compound	method	remark	result
hexagonal WSe2(0001)/trigonal SrGeTeO6(0001)	r2SCAN+rVV10 with HSE06 band edges	-	valence band step from SrGeTeO6 to WSe2 0.82 eV; conduction band step from SrGeTeO6 to WSe2 -3.01 eV
tetragonal Cu2ZnGeSe4(101)/trigonal La2O3(0001)	r2SCAN+rVV10 with HSE06 band edges	-	valence band step from La2O3 to Cu2ZnGeSe4 2.10 eV; conduction band step from La2O3 to Cu2ZnGeSe4 -2.38 eV
hexagonal MoSe2(0001)/tetragonal InGaP2(112) [zincblende (110)]	r2SCAN+rVV10 with HSE06 band edges	-	valence band step from InGaP2 to MoSe2 0.22 eV; conduction band step from InGaP2 to MoSe2 -0.16 eV
rhombohedral RbTbS2(10-14)/monoclinic Nb2O5(100)	r2SCAN+rVV10 with HSE06 band edges	4f levels left out	valence band step from Nb2O5 to RbTbS2 2.69 eV; conduction band step from Nb2O5 to RbTbS2 1.71 eV
cubic Si(110)/tetragonal AlInP2(100) [zincblende (110)], lattice match 3	r2SCAN+rVV10 with dielectric-dependent hybrid r2SCAN band edges	not checked against measurements	valence band step from AlInP2 to Si 0.58 eV; conduction band step from AlInP2 to Si -0.68 eV
Fdd2 Ag2O3(110) on Pnnm CaBr2(100)	r2SCAN+rVV10 with HSE06 band edges	-	valence band step from CaBr2 to Ag2O3 0.28 eV; conduction band step from CaBr2 to Ag2O3 -3.90 eV
cubic SrTiO3(100)/trigonal Pr2O2S(01-11)	r2SCAN+rVV10 with HSE06 band edges	4f levels left out	valence band step from Pr2O2S to SrTiO3 -0.73 eV; conduction band step from Pr2O2S to SrTiO3 -1.27 eV
F-43m InP(100) on F-43m CuI(100), fit 2	r2SCAN+rVV10 with HSE06 band edges	not checked against measurements	valence band step from CuI to InP -0.68 eV; conduction band step from CuI to InP -1.85 eV
Fm-3m TbN(100) on Pnma CaH2(100)	r2SCAN+rVV10 with HSE06 band edges	4f levels left out	valence band step from CaH2 to TbN 1.31 eV; conduction band step from CaH2 to TbN -2.09 eV
P-3m1 HfS2(0001) on Cmc21 Si2N2O(110)	r2SCAN+rVV10 with HSE06 band edges	-	valence band step from Si2N2O to HfS2 0.09 eV; conduction band step from Si2N2O to HfS2 -4.71 eV
cubic Mg2Sn(111)/monoclinic MnPS3(001)	r2SCAN+rVV10 with HSE06 band edges	-	valence band step from MnPS3 to Mg2Sn 2.65 eV; conduction band step from MnPS3 to Mg2Sn -0.29 eV
tetragonal ZrGeO4(001)/rhombohedral AgInO2(01-12)	r2SCAN+rVV10 with HSE06 band edges	-	valence band step from AgInO2 to ZrGeO4 -1.20 eV; conduction band step from AgInO2 to ZrGeO4 3.01 eV
orthorhombic Sr2In2O5(100)/cubic NiO(100)	r2SCAN+rVV10 with HSE06 band edges	-	valence band step from NiO to Sr2In2O5 1.65 eV; conduction band step from NiO to Sr2In2O5 -0.68 eV
orthorhombic InGaN2(100) [wurtzite (11-20)]/tetragonal AgAuF4(100)	r2SCAN+rVV10 with HSE06 band edges	-	valence band step from AgAuF4 to InGaN2 0.13 eV; conduction band step from AgAuF4 to InGaN2 -0.58 eV
cubic GaSb(110)/tetragonal ZnSnAs2(110)	r2SCAN+rVV10	not checked against measurements	valence band step from ZnSnAs2 to GaSb 0.49 eV; conduction band step from ZnSnAs2 to GaSb 0.51 eV
monoclinic InGa3N4(010) [wurtzite (11-20)]/monoclinic HfSe3(10-1)	r2SCAN+rVV10 with HSE06 band edges	-	valence band step from HfSe3 to InGa3N4 -1.23 eV; conduction band step from HfSe3 to InGa3N4 0.13 eV